Computed values

[r2SCAN+rVV10] Tl2HgSbS4 (space group C2): mean atomic volume = 25.2 Å^3/atom
[r2SCAN+rVV10] KGdGeS4 (space group P21): maximum integrated spin magnetization within an atomic sphere = 6.98 μ_B, average spin splitting in the highest 1 eV of occupied states = 0.009 eV, average spin splitting in the lowest 1 eV of unoccupied states = 0.006 eV, total energy of the lowest non-AM ordering minus that of the lowest AM ordering = 0.0 meV per magnetic atom
[r2SCAN meta-GGA] Zr3Co2In2 (space group Cmmm, #65): mean atomic volume = 19.0 Å^3/atom
[r2SCAN+U] Ba2LaFe2O7 (space group I4/mmm, #139) (remark: metallic, and in good metals electrons carry most of the heat): ratio of bulk to shear moduli (K/G) = 2.04, vl = 5.82 km/s, transverse wave speed cT = 3.17 km/s, Debye velocity = 3.54 km/s, θD = 440 K, κ_min = 1.2 W/mK
[r2SCAN meta-GGA] LiPdGaO4 (space group Imma, #74): mean atomic volume = 10.5 Å^3/atom
[r2SCAN meta-GGA] La2Pt3ZnAl4 (space group P-4m2, #115) (remark: metallic, and in good metals electrons carry most of the heat): ratio of bulk to shear moduli (K/G) = 4.55, vl = 4.10 km/s, transverse wave speed cT = 1.69 km/s, Debye velocity = 1.91 km/s, θD = 211 K, κ_min = 0.57 W/mK
[r2SCAN meta-GGA] Pb3Ga3SbSi2O14 (space group P321, #150): hole effective mass in the ab plane = 2.0 m_e, hole mass parallel to the c-axis = 1.8 m_e
[r2SCAN+rVV10] RbTlMgI4 (space group P21/m): mean Bader effective charge QB of Rb = 0.84 e, mean Bader effective charge QB of Tl = 0.63 e, mean Bader effective charge QB of Mg = 1.65 e, mean Bader effective charge QB of I = -0.78 e